Compound  Space group  Case  Theory  Remark  Result  expt.
SiN  Pnnm  -  MS-B86bl  -  onset of strong absorption (10 per μm) 3.488 eV; reflectance at 589 nm 16.00 %; refractive index at 589 nm 2.333; extinction coefficient at 589 nm 0.000; refractive index at 193 nm 2.122; extinction coefficient at 193 nm 0.823  SiN (phase not stated): refractive index 2.2 (at 1550 nm, LPCVD film, nominal composition)
CsPdF₆  #166  Cu_Pd center, substituted fraction x = 1/8  DFT (r2SCAN)  -  lattice constant a 7.926 Å; lattice constant c 7.885 Å; mean distance from the doped site to its 6 nearest neighbours 1.761 Å; change in volume per atom -0.176 %  -
NbIr  -  thin (001)-oriented layer, thickness ≈ 10 Å, Hf substituted for the outermost Nb  DFT-PBEsol  -  work function 4.07 eV  -
ordered Sn₀.₂₅Ge₀.₇₅  #160  -  DFT (r2SCAN)  -  lattice constant a 4.181 Å; lattice constant c 40.99 Å  -
In₅Ga₃Te₄Se₄  #8  Vac_In⁰ center (site 5 of 5), supercell of 48 atoms  HISS  -  calculated widest gap near the Fermi level 0.725 eV; largest spin moment on one atom 0.270 μB  -
InAlPSb  #11  P_Sb⁰ center, supercell of 32 atoms  DFT-PBEsol  -  density of states within about 0.4 eV of the Fermi level 0.306 states/eV per atom  -
Mg₂HfCu₉  #166  Pt_Cu center (site 1 of 3), substituted fraction x = 1/36  DFT-PBEsol  -  substitution energy -1.00 eV  -
Ga10Al6PSe13S2  P3m1  far pair  B3LYP  doubtful: the moment doesn't fit the electron count, so bands are partly filled on this k-mesh  calculated widest gap near the Fermi level 0.497 eV; calculated gap between filled and empty levels 0.000 eV; net spin moment of the cell 1.5 μB; largest spin moment on one atom 0.255 μB  -